* Sr₂Ir₂AlSi in P4mm, under biaxial strain of -4.5% in the (001) plane, other dimensions fixed: HSE12 (remark: without LO-TO splitting) highest optical phonon frequency at Γ 411 cm-1
* Ba₂Ga₃Si in P6/mmm: HSE06 (remark: without LO-TO splitting) highest optical phonon frequency at Γ 320 cm-1
* CaAuCu in Imm2: LDA (remark: without LO-TO splitting) highest optical phonon frequency at Γ 222 cm-1
* ScGaO₃ in R3̄c: PBEsol (remark: without LO-TO splitting) highest optical phonon frequency at Γ 689 cm-1